## polar orthorhombic HfO$_{2}$ (space group 29) with cation-site Ba at 6.25% and compensating O vacancies on 3.12% of the O sublattice, (111) layer under equibiaxial strain of -2%, one Hf$_{30}$Ba$_{2}$O$_{62}$ special quasi-random cell, domain-wall-free switching through Pbcm with oxygen displaced across the cation layers
r2SCAN+rVV10 results
mean anion–cation relative displacement: 0.603 Å
effective charge of an anion over its travel: -2.06 e

## wurtzite GaN (space group P63mc), Sc on Ga's site next to a vacancy of N, charge +2, spin 1/2, about Cs symmetry, nucleus: Ga with 4 N at 1.92 to 1.98 Å, 6.35 Å from the atom with the most spin, mean of 2 alike
r2SCAN on HSE06 geometries results
C$_{Q}$(⁶⁹Ga): 13.0 MHz
local spin population from Voronoi analysis: 0.004 electrons